First-principles data

| Compound | Space group | Case | Method | Remark | Result |
|---|---|---|---|---|---|
| TbFe6Sn4 | R-3m | - | DFT-r2SCAN | - | bulk modulus 107 GPa |
| Mg2Sc3AlS8 | R-3m | (01-12) surface | DFT-r2SCAN | may be polar | surface energy 0.8 J/m2 |
| lead manganite (PbMnO3) | No. 160 | - | r²SCAN+U | - | volume 12 Å³/atom |
| AlC2Ta | No. 122 | - | DFT-r2SCAN | - | volume 13 Å³/atom |
| Cu2Mg6Zn | No. 71 | - | DFT-r2SCAN | - | density 3.36 g/cm³; energy above competing phases 36 meV/atom; cohesive energy 2.23 eV/atom; states at Fermi level 0.34 per eV per atom |
| AlGe3O8 | No. 65 | - | r²SCAN+rVV10 | - | spin polarisation of the current, negative for the minority spin 0.00 %; root-mean-square Fermi velocity 1.98 10⁵ m/s; lowest plasma frequency of any direction 1.37 eV; resistivity times mean free path 31.4 10⁻¹⁶ Ω m²; resistivity times mean free path, along the best axis 25.7 10⁻¹⁶ Ω m²; resistivity times mean free path, along the worst axis 55.4 10⁻¹⁶ Ω m² |
| Pt3S | No. 139 | - | r²SCAN+rVV10 | - | net moment 0.0 μB/atom |
| α-Sr2VO4 | I4/mmm | double counting: following, bands: r2scan, kelvin: 600 | r²SCAN+DMFT at 600 K | with mostly assumed scattering | paramagnet's electronic thermal conductivity at 600 K by DMFT 4.9 W/(m K) |
| In3O2 | No. 164 | - | DFT-PBEsol | - | calculated band gap 0.0 eV |
| O6Pb3W | No. 146 | - | DFT-HSE06 | - | electronic permittivity 5.39; lowest optical vibration at Γ 61 cm⁻¹; highest vibration at Γ, with the longitudinal shift 842 cm⁻¹ |
| BeMn3Re2 | No. 63 | - | DFT-r2SCAN | - | shear modulus 112 GPa; Young's modulus 279 GPa |
| O6Pt2Ti | No. 60 | - | r²SCAN+U | - | share of the heat-carrying phonons' scattering that is by four-phonon collisions at 300 K by the Boltzmann equation in r2SCAN+U 2.9 %; ratio of the lattice thermal conductivity to the linear expansion at 300 K in r2SCAN+U 4.97 MW/m |